ωB97M-V/C-PCM//B3LYP-D4 run on hydrolytic cleavage of the molybdenum–oxygen bond of the MoO3 model compound MoO2(OH)-OMoO2OH by H3O⁺ in aqueous acid, hydrolytic pathway, 1 M etchant, 3 added explicit waters (remark: this method missed its lab check; probably too high, as the hydronium must stay beside the bond; includes the metal's uptake of water; the metal may hold too few waters; forms with a further bridge, which can be much lower, were left out) finished: G(reactant complex) − G(separated reactants) at 25 °C = 42.3 kJ/mol, ΔG(separated reactants → product complex) at 25 °C = 68.4 kJ/mol
harmonic transition-state theory on rev-vdW-DF2 run on elementary step CCHC(C)CHCHCC* + * → CCHCHC(C)CHC* + C* on Ru(0001) (remark: this method missed its lab check on barriers) finished: log10 of the forward rate coefficient in s⁻¹ at 200 °C = 3.0, log10 of the forward rate coefficient in s⁻¹ at 300 °C = 4.8, log10 of the forward rate coefficient in s⁻¹ at 400 °C = 6.1, common logarithm of the rate constant of the back reaction in s⁻¹ per site, at 300 °C and unit coverages = -0.5
rev-vdW-DF2 run on the reaction BN(C(CH3)(NCH3))(CH3)* → Me-amd* + B* on Ni(111), Me-amd: N,N'-dimethylacetamidinate (remark: not checked against measurements) finished: reaction energy for separately adsorbed reactants and products = 1.29 eV
PBE0-D3(BJ)//ωB97X-D3(BJ) run on the gas-phase dissociative ionization e⁻ + MoS2 → MoS + S⁺ + 2 e⁻ (remark: not checked against measurements) finished: 0 K thermochemical limit for the reaction = 14.92 eV
rev-vdW-DF2//r2SCAN+rVV10 run on a-SiO2 with a surface OH coverage of 4.1 per nm², reaction O-[C3H9Si]* + Mo(NtBu)2(NMe2)2 → O-Mo(NtBu)2(NMe2)* + [C3H9Si]NMe2 (Mo(NtBu)2(NMe2)2 = bis(tert-butylimido)bis(dimethylamido)molybdenum) at a full inhibitor layer of (dimethylamino)trimethylsilane (bound by SiMe3(NMe2) + H* → SiC3H9* + C2H7N; 2.8 per nm²), less one molecule per cell,, in-plane cell area 1.45 nm² (remark: not checked against measurements; one patch of a glass that a learned potential made; the slab has a lower form) finished: ΔE_rxn (separated reactants → adsorbed products) = 1.22 eV, ΔE_r for non-interacting reactants going to non-interacting products = 0.50 eV
a collision-limit estimate on ωB97M(2)//PBE0-D3(BJ) run on gas-phase reaction CBr2 → CBr + Br (remark: not checked against measurements) finished: log10 of an upper bound on the high-pressure rate constant in s⁻¹ at 200 °C = -12.9, log10 of an upper bound on the high-pressure rate constant in s⁻¹ at 300 °C = -7.8, log10 of an upper bound on the high-pressure rate constant in s⁻¹ at 400 °C = -4.3
DFT (PBEsol) run on wurtzite Al0.67Sc0.33N doped with Ge (12.5% of cation sites), charge-compensated by cation vacancies (4.17% of cation sites), σ = 0, Al24Sc16Ge6N48 SQS (one configuration), homogeneous P reversal, wurtzite → h-BN-like → inverted wurtzite (remark: not checked against measurements) finished: ferroelectric switching energy barrier = 78.3 meV per formula unit, energy of the switched state relative to the initial state, with the dopant sites unchanged = -0.4 meV per formula unit, P_s along c (ΔP/2) = 106.2 μC/cm²
HSE06 hybrid DFT run on gallium(III) nitride, K_{Ga} center, global-minimum configuration found for each charge state (remark: not checked against measurements) finished: min eig(P_ij), elastic dipole tensor, q = -2, E_F − E_VBM = 0 (positive for expansion) = 19.3 eV, middle eigenvalue of the elastic dipole tensor, charge state -2, E_F at the valence band maximum (positive for lattice expansion) = 19.3 eV, P_1 in the -2 charge state for E_F = E_v (elastic dipole principal values ordered P_1 ≥ P_2 ≥ P_3, positive for dilatation of the crystal) = 20.3 eV
binary-encounter-Bethe (BEB) theory on Hartree-Fock orbitals with an ωB97M-V threshold run on gaseous YCl2(SH), name: dichloro(sulfanyl)yttrium (remark: not checked against measurements; Hartree-Fock's electronic state may differ from DFT's) finished: total electron-impact ionization cross section at 12 eV = 0.464 Å², total electron-impact ionization cross section at 15 eV = 2.47 Å², total electron-impact ionization cross section at 20 eV = 6.19 Å², total electron-impact ionization cross section at 30 eV = 10.5 Å², total electron-impact ionization cross section at 50 eV = 13.6 Å², total electron-impact ionization cross section at 70 eV = 14.0 Å²
scalar-relativistic r2SCAN run on an isolated pair of neutral Sb and Ba atoms, lowest electronic state found, spin-unrestricted finished: ⟨S²⟩ at 2.4 Å = 0.76, ⟨S²⟩ at 2.6 Å = 0.76
r2SCAN with half a core hole run on amorphous In-Ga-Zn oxide (In:Ga:Zn = 1:1:4), O atom (of a hydroxyl; neighbours Zn at 2.01 Å (which has 4 O), Zn at 2.12 Å (4 O), In at 2.14 Å (5 O); H at 1.011 Å; 1.01 Å from the defect) at interstitial H (charge +1; as a hydroxyl; nearest metals Zn at 2.3 Å, Zn at 2.4 Å, Zn at 2.4 Å, In at 2.5 Å and Zn at 2.6 Å), 1 eV broadening, energy scale calibrated to ZnO's measured peak (remark: such values missed their lab check; a learned potential made the glass; includes a lasting rearrangement of the glass) finished: O K-edge absorption threshold (taken at a cross-section of 0.25 Mb) = 532.97 eV, absorption-weighted mean photon energy ⟨E⟩ at the O K edge from 528 to 548 eV = 540.29 eV, O K-edge XAS peak position (1st of 2 peaks) = 539.8 eV, O K-edge NEXAFS peak energy (2nd peak out of 2) = 545.5 eV
harmonic transition-state theory on optB88-vdW//rev-vdW-DF2 run on decomposition SiCl2I* → SiClI* + Cl* over Ni-terminated δ-Ni2Si(100), indexed with b < a < c (remark: the same calculation in rev-vdW-DF2 missed its lab check on barriers; an adsorbate has partly split) finished: common logarithm of the rate constant of the back reaction in s⁻¹ per site, at 300 °C and unit coverages = 8.0
ωB97M-V//r2SCAN+rVV10 run on O3 on an unpassivated Si0.5Ge0.5(100) film surface, buckled dimers, primitive (2×2) reconstruction, coverage 0.82 per nm², reacted: split into 3 × O (on Si), 2 O-O bonds opened (remark: the same calculation in r2SCAN+rVV10 missed its lab check; one random arrangement of the alloy; other products may be lower) finished: adsorption energy with surface reaction, referenced to the gas-phase molecule (exothermic negative) = -14.14 eV
optB88-vdW//r2SCAN+rVV10 run on a-TiO2 with a surface OH coverage of 4.1 per nm², reaction C2H3O2* + H2O → AcOH + OH* at a full inhibitor layer of acetic acid (bound by AcOH + OH* → C2H3O2* + H2O; 4.1 per nm²), in-plane cell area 1.46 nm² (remark: r2SCAN+rVV10 missed its lab check on layers' densities and losses; includes a rearrangement of the surface; one patch of a glass that a learned potential made) finished: activation barrier from the adsorbed state = 0.01 eV
B2GP-PLYP-D3(BJ)//ωB97X-D3(BJ) run on dissociative electron capture by TaCl4(O2CH) in the gas phase giving TaCl4 + O2CH⁻ (remark: not checked against measurements) finished: 0 K thermochemical limit for the reaction = 0.91 eV
ωB97M-V//ωB97X-D3(BJ) run on the product complex of the gas-phase abstraction HfF4 + H → HfF3 + HF, doublet (remark: not checked against measurements; strong spin-orbit coupling is left out) finished: enthalpy minus the summed enthalpies of the isolated reactants, all at 298 K = 64.7 kJ/mol
B2GP-PLYP-D3(BJ)//ωB97X-D3(BJ) run on gas-phase dissociative electron attachment e⁻ + NiCl2(OMe2) → NiCl2⁻ + Me2O (remark: not checked against measurements) finished: 0 K thermochemical limit for the reaction = -2.44 eV
r2SCAN meta-GGA run on monoclinic hafnium dioxide in P21/c, monoclinic, Be_{Hf} center, N↑ − N↓ equivalent to 0 μB at q = 0 and 1 μB at q = -1, higher-lying local minimum at q = 0 (remark: it has rearranged away from the named sites; the same atoms are lower as another defect; one charge is never the lowest (negative U); one vibration describes it poorly; such values missed their lab check) finished: effective vibrational quantum ħΩ at charge 0 along the generalized coordinate Q between charge states 0 and -1 = 43 meV, effective vibrational quantum ħΩ at charge -1 along the generalized coordinate Q between charge states 0 and -1 = 28 meV
optB88-vdW//r2SCAN+rVV10 run on hydroxylated hexagonal La2O3(0001) slab with a surface OH concentration of 10.0 nm⁻², butanethiol adsorbed, in-plane cell area 1.20 nm² (remark: not checked against measurements; includes a rearrangement of the surface; the slab has a lower form; the surface has many forms, and lower ones may exist) finished: molecular adsorption energy, E(surface + molecule) − E(surface) − E(molecule) = -0.86 eV
HSE06+rVV10 on r2SCAN+rVV10 geometries run on one Ta atom on free-standing monolayer 1T-PtSe2 with one Se vacancy in the upper face (remark: not checked against measurements; may not be converged; from below, a trap on the path costs more to leave; assumes that the spin changes freely) finished: permeation barrier through the sheet from the upper side, relative to the adsorption site where the atom lands = 3.59 eV, through-layer migration barrier for an atom landing on the lower face, relative to its landing site = 0.17 eV
r2SCAN-D4//ωB97X-D3(BJ) run on gas-phase electron-impact dissociative ionization e + AlBrI → AlBr⁺ + I + 2e (remark: not checked against measurements) finished: 0 K thermochemical limit for the reaction = 10.74 eV
HSE06 hybrid DFT run on Si substituting for S in free-standing monolayer 1T-HfS2 (remark: a charge is only barely stable; such values missed their lab check) finished: charge-state transition level (-1/-2) referenced to the VBM = 2.10 eV, charge-state transition level (-1/-2) under the CBM = 0.08 eV, (-1/-2) charge transition level relative to the vacuum level = -4.95 eV
rev-vdW-DF2//r2SCAN+rVV10 run on O-adsorbed Al(100) (θ = 3.1 O/nm², initially adsorbate-free surface), reaction O(g) → O(surface), 1.27 nm² slab cell (remark: r2SCAN+rVV10 missed its lab check; a rebuilt layer, which a real surface needn't reach) finished: avg. reaction energy, zero to current coverage = -7.67 eV
HSE06-D3(BJ)//r2SCAN+rVV10 run on α-Al2O3(0001), hydroxylated, 15.3 bridging OH groups/nm², reaction O-H* + O-GaMe2* → (O)2GaMe* + CH4 (later ligand exchange; following O-H* + GaMe3 → O-GaMe2* + CH4; the grafted Ga is bonded to one O and one OH of the surface), in-plane supercell area 1.37 nm² (remark: r2SCAN+rVV10 missed its lab check on barriers) finished: E_a = 1.38 eV, reverse reaction barrier relative to the adsorbed product state = 1.94 eV